According to LAK on r2SCAN geometries, a Ga atom (bonded to 4 O; 3.68 Å from the defect) at an O vacancy holding one H (charge +1; as H on metal; the missing O was bonded to 1 In, 1 Ga and 2 Zn; nearest metals In at 2.0 Å, Zn at 2.1 Å, Zn at 2.3 Å, Ga at 2.5 Å and In at 3.6 Å) in amorphous oxide with a metal composition of In:Ga:Zn = 3:2:1 (remark: such values missed their lab check; a learned potential made the glass; includes a lasting rearrangement of the glass) has a quadrupole coupling C_Q of ⁷¹Ga of 4.3 MHz. According to r²SCAN, a Ga atom (bonded to 4 O at 1.82 to 1.96 Å) in amorphous In-Ga oxide (In:Ga = 1:2) (defect-free, quenched sample 6) (remark: such values missed their lab check; a learned potential made the glass; the sign means little, as η is near 1) has a quadrupole coupling C_Q of ⁷¹Ga of 32.1 MHz and a field-gradient asymmetry η of 0.98.